Within HSE06, the neutral V_Si defect (site 1 of 6) in SnSi3Ge4 (Pm, no. 6) (periodic cell with 32 atoms) is found to have a calculated gap between filled and empty levels of 0.000 eV.

Within MACE-MPA-0 (machine-learned potential), a neutral As vacancy in La4GeAsS2 (P2/m) (32-atom cell, from the pure elements) is found to have a formation energy of 3.69 eV.

Within SCAN+rVV10, the (001) surface plane of ZnAs2 (P43212, no. 96) (19.3 Å thick) (remark: doubtful: it includes the strain energy of another functional's geometry) is found to have a surface energy of 0.53 J/m².

Within HSE06, a film with its surfaces parallel to the (110) planes of Ti3Sn (approximately 10 Å thick) is found to have a density of states within about 0.2 eV of the Fermi level of 0.609 states/eV per atom.

TiRuFeAl (F-43m, no. 216) was studied in BEEF-vdW, where its density of states within about 0.2 eV of the Fermi level equals 0.932 states/eV per atom, its mean Fermi velocity equals 2.486 10⁵ m/s, its spin polarisation near the Fermi level equals -55.88 % and its largest spin moment on one atom equals 0.816 μB.

The (010) surface plane of CuAlSTe (Cc, no. 9) (15.9 Å thick) was studied in PBEsol+D3, where its electron affinity equals 3.96 eV.

Within HSE06, Cl substituting for Br (site 1 of 3) in KTl4Br5 (Immm) (1 in 15) (remark: doubtful: it includes the strain energy of another functional's geometry) is found to have a substitution energy of -0.16 eV.

Hf2ZrS3Se3 (P31m, no. 157) was studied in DD-RSH-CAM, where its calculated widest gap near the Fermi level equals 1.449 eV and its calculated gap between filled and empty levels equals 1.449 eV.

Within r2SCAN, the P_Sn defect (site 1 of 2) in CsRbMgSn (Amm2, no. 38) (1 of 8 replaced) is found to have a calculated widest gap near the Fermi level of 0.321 eV and a calculated gap between filled and empty levels of 0.000 eV.

Within GAM, BaMgSiS4 (P21/m) is found to have a calculated widest gap near the Fermi level of 2.616 eV and a calculated gap between filled and empty levels of 2.616 eV.

The neutral V_Ga defect (6-fold site) in MgZnGa4O8 (R3m, no. 160) (periodic cell with 56 atoms) was studied in HSE06, where its calculated widest gap near the Fermi level equals 2.275 eV, its net spin moment of the cell equals 3 μB and its largest spin moment on one atom equals 0.753 μB. Experiment gives undoped Zn0.5Mg0.5Ga2O4 (alloy, spinel, Fd-3m) an optical gap of 4.75 eV (single crystal, optical absorption).

The neutral V_Al defect in Y3Al2 (P4/mbm, no. 127) (periodic cell with 30 atoms) was studied in r2SCAN, where its density of states within about 0.4 eV of the Fermi level equals 1.053 states/eV per atom.